First-principles data

r²SCAN+D3(BJ) run on Sb2AsS2 [C2/m, #12], Fe substitutional on Sb (3-fold site), 1 in 12 finished: unit-cell parameter a = 10.70 Å, b = 3.946 Å, unit-cell edge length c = 12.37 Å, average distance from the impurity site to the 3 nearest atoms = 2.390 Å, relative variation of the volume per atom = -1.106 %
hybrid DFT (HSE06) run on intermetallic Pt5Pd3 [P4/mmm, #123] finished: electronic DOS in a window of about ±0.2 eV centered on the Fermi energy = 1.264 states/eV per atom
HISS run on intermetallic Cu5Al4(1 1 0) slab [I4/mmm, #139], 16.7 Å film finished: electron work function = 4.48 eV
BEEF-vdW run on La2Fe2Al2C [C2/m], (010) surface, 6.3 Å film (remark: doubtful: it includes the strain energy of another functional's geometry) finished: γ_surf = 1.62 J/m^2
AM05 run on Ca2Au2Cu [Immm] (remark: doubtful: it relaxed to a cell whose proportions differ from the given one's by over 8%) finished: electronic DOS in a window of about ±0.2 eV centered on the Fermi energy = 0.413 states/eV per atom
DFT (LDA) run on intermetallic CaPd2Sn(1 0 0) slab [Pna21, #33], 7.5 Å film (remark: doubtful: it includes the strain energy of another functional's geometry) finished: γ_surf = 1.20 J/m^2
OFR2 run on intermetallic Nb12Al3Sn [Pmmm, #47], neutral Nb vacancy (site 3 of 5), 32-atom cell finished: electronic DOS in a window of about ±0.4 eV centered on the Fermi energy = 1.125 states/eV per atom
DFT (r2SCAN) run on LaMn2GeSi [I4mm] (remark: doubtful; without LO-TO splitting) finished: highest-frequency Γ mode without LO–TO splitting = 297 cm-1